First-principles data

Calculations on intermetallic MnAu4Sn (P4/mmm, #123) with r²SCAN yield a log moment slope with log volume of 0.21 and a hydrostatic bulk modulus of 112 GPa. Calculations on SrPdO3 (strontium palladium oxide) (Cmcm, #63) with r²SCAN yield a mean electron effective mass of 1.60 m_e. Calculations on RbTlCl3 (rubidium thallium chloride) (R-3, #148) with HSE yield a calculated band gap of 2.2 eV. Calculations on intermetallic ScZr3Zn4 (P4/mmm, #123) with r²SCAN yield a mean Bader charge (Sc) of 1.43 e, a mean Bader charge (Zr) of 1.09 e and a mean Bader charge (Zn) of -1.18 e. Calculations on Cd3Ga2Te6 (cadmium gallium telluride) (C2, #5) with r²SCAN+rVV10 yield a field gradient Vzz (Ga) of 2.28 ×10²¹ V/m², a field gradient's asymmetry (Ga) of 0.91, a quadrupole coupling size (Ga) of 9.41 MHz and a highest NQR line (Ga) of 5.32 MHz. Calculations on Ti4Al2CN (P-3m1, #164) with r²SCAN yield a states at the Fermi level per eV per atom of its element (Ti 3d) of 0.87, a states at the Fermi level per eV per atom of its element (Al 3p) of 0.14, a states at the Fermi level per eV per atom of its element (C 2p) of 0.031 and a states at the Fermi level per eV per atom of its element (N 2p) of 0.028. With r²SCAN, we obtain for Zr4CuGa (P4/mcc) a quadrupole coupling size (Cu) of 8.13 MHz, a highest NQR line (Cu) of 4.07 MHz, a field gradient Vzz (Ga) of 6.80 ×10²¹ V/m², a field gradient's asymmetry (Ga) of 0.00, a quadrupole coupling size (Ga) of 28.1 MHz and a highest NQR line (Ga) of 14.1 MHz. Calculations on VRhPt4 (Cmc21) with r²SCAN yield a plasma frequency of 3.85 eV, a rms Fermi velocity of 3.25 ×10⁵ m/s, a resistivity times mean free path of 12.0 ×10⁻¹⁶ Ω m², a lowest plasma frequency of 3.53 eV, a highest plasma frequency of 4.15 eV and a resistivity times mean free path along best axis of 10.5 ×10⁻¹⁶ Ω m². With r²SCAN+rVV10, we obtain for Tl2PuO2Cl4 (C2/m, #12) a sizes of spin moments (with spin-orbit coupling, Pu) of 1.49 μB and a net spin moment (with spin-orbit coupling) of 1.87 μB per formula unit. With r²SCAN, we obtain for Ti5B2Sb (I4/mcm, #140) a states at the Fermi level of 0.87 per eV per atom. Calculations on TiNb2O6 (titanium niobium oxide) (C2, #5) with r²SCAN+U yield a mean Bader charge (Ti) of 2.07 e, a mean Bader charge (Nb) of 2.70 e and a mean Bader charge (O) of -1.25 e. With r²SCAN+U, we obtain for V4OF11 (P1, #1) an other spins edge below the valence band top of 3.01 eV and an other spins edge above the conduction band bottom of 1.12 eV.